Simulation summary

HfZr3Mn8 [P3m1, no. 156] by PET-OMat-S (machine-learned potential) => bulk modulus B 143 GPa
Cd3S2Se [P-3m1], (11-20) surface, 3.9 Å film by PET-OMAD-S (machine-learned potential) => specific surface energy 0.46 J/m²
PdTiMoS6 [Cm, no. 8], Sb_S (site 4 of 6), site fraction 1/18 by r2SCAN+D3(BJ) => energy of substitution 0.87 eV
Ge3Bi2Te6 [Cm, no. 8], Va_Te[0] (site 2 of 6), 33-atom supercell, referenced to the pure elements by r2SCAN+rVV10 (remark: doubtful: it includes the strain energy of another functional's geometry) => formation energy E_f 2.22 eV
tetragonal WSi2 [I4/mmm], (001) surface, 3.9 Å film by LDA => work function Φ 4.64 eV; vs measured: WSi2 (I4/mmm): work function 4.7 eV (300 K)
tin(IV) oxide [P3_121, no. 152], (0001) face, 12.5 Å slab by SevenNet-0+D3(BJ) (machine-learned potential) => specific surface energy 0.68 J/m²
Ga5PAs4 [Cm, no. 8], Va_Ga[0] (site 2 of 5), simulation box of 30 atoms by GGA-PBE (remark: doubtful) => total spin magnetic moment of the cell 0.443 μ_B, maximum site-projected spin moment 0.074 μ_B
Cd2TeS [P-4m2] by r2SCAN+D3(BJ) => Debye characteristic temperature from elastic data 178.2 K
SrCu2Sb2 [P4/nmm], neutral Cu vacancy (5-fold site), 30-atom cell by rSCAN => near-Fermi-level density of states (DOS, window half-width ≈ 0.4 eV) 0.302 states/eV per atom
CdHg3S4 [P-43m, no. 215] by Stillinger-Weber (force field) => V/N 25.1 Å³/atom
Mg2CdZnS2O2 [Pm] by GGA-PBEsol => enthalpy of formation -1.46 eV/atom
MnFe2Ni9 [P4/mmm, no. 123], Au_Ni (site 2 of 4), 5.56% Au-doped by GGA-PBE => near-Fermi-level density of states (DOS, window half-width ≈ 0.4 eV) 0.722 states/eV per atom, near-E_F spin polarization -44.32 %, total spin magnetic moment of the cell 29.33 μ_B, maximum site-projected spin moment 3.343 μ_B
NbTi3C2Si2 [Pmm2, no. 25], Si_Nb[0], 32-atom supercell, referenced to the pure elements by GGA-PBEsol => formation energy E_f 0.31 eV
ScGaAl2P4 [P4/mmm, no. 123], (001) biaxial strain, ε_∥ = +3% by r²SCAN => near-Fermi-level density of states (DOS, window half-width ≈ 0.4 eV) 0.236 states/eV per atom
L11 NiCu, (10-10) face, 3.6 Å slab by GGA-PBEsol => specific surface energy 2.36 J/m²
ZrVF6 [I4/mmm, no. 139], Ta_Zr, site fraction 1/4 by GGA-PBEsol => computed maximum bandgap in the neighbourhood of the Fermi energy 0.384 eV, computed E_LUMO − E_HOMO 0.114 eV